Computed values

Zn4CdS5 (P3m1, #156) was studied in r2SCAN meta-GGA, where its in-plane (ab) hole effective mass equals 0.93 m₀. KSCN (Pbcm) was studied in r2SCAN meta-GGA, where its hole effective mass along the b axis equals 1.0 m₀, its m_h* (∥ a) equals 1.3 m₀ and its m_h* (∥ c) equals 28 m₀. BaVF4 (Cmcm) was studied in r2SCAN+U, where its m_h* (∥ c) equals 11 m₀. LiAgSO4 (I-4) was studied in r2SCAN meta-GGA, where its in-plane (ab) hole effective mass equals 12 m₀ and its m_h* (∥ c) equals 5.3 m₀. Within r2SCAN+U, CoSr2O3Cl (P21/m, #11) is found to have a hole effective mass along the b axis of 0.87 m₀ and a m_h* (∥ a) of 2.6 m₀. Within r2SCAN meta-GGA, La2GeWO8 (I-4, #82) is found to have an in-plane (ab) hole effective mass of 5.0 m₀ and a m_h* (∥ c) of 6.0 m₀. SnMnSrBr6 (P-31c, #163) was studied in r2SCAN+U+rVV10, where its in-plane (ab) hole effective mass equals 1.6 m₀ and its m_h* (∥ c) equals 1.4 m₀. ScInSnCl6 (P312) was studied in r2SCAN+rVV10, where its in-plane (ab) hole effective mass equals 1.2 m₀ and its m_h* (∥ c) equals 4.0 m₀. Within r2SCAN+rVV10, Y2PbI2 (P-3m1, #164) is found to have an in-plane (ab) hole effective mass of 0.54 m₀ and a m_h* (∥ c) of 8.2 m₀. Within r2SCAN meta-GGA, VKTeO6 (P-31c, #163) is found to have an in-plane (ab) hole effective mass of 6.2 m₀ and a m_h* (∥ c) of 14 m₀. Within r2SCAN+rVV10, GaPb2NaBr6 (R3, #146) is found to have an in-plane (ab) hole effective mass of 2.3 m₀ and a m_h* (∥ c) of 1.7 m₀. Within r2SCAN meta-GGA, PtP2O7 (P21/c, #14) is found to have a hole eff. mass (2° from [101]) of 1.4 m₀, a hole effective mass along the b axis of 2.9 m₀ and a hole eff. mass (15° from [10−1]) of 3.4 m₀. KCoSe2O8 (C2/m, #12) was studied in r2SCAN+U, where its m_h* (6° from a) equals 4.0 m₀, its hole effective mass along the b axis equals 5.1 m₀ and its hole eff. mass (6° from ab-plane normal) equals 22 m₀. HfKF5 (Immm, #71) was studied in r2SCAN meta-GGA, where its m_h* (∥ c) equals 19 m₀ and its hole effective mass along the b axis equals 23 m₀. Within r2SCAN meta-GGA, K2NiF4-type Ca2SiO4 is found to have an in-plane (ab) hole effective mass of 0.90 m₀ and a m_h* (∥ c) of 5.3 m₀. Al5C3N (P63mc, #186) was studied in r2SCAN meta-GGA, where its in-plane (ab) hole effective mass equals 1.4 m₀.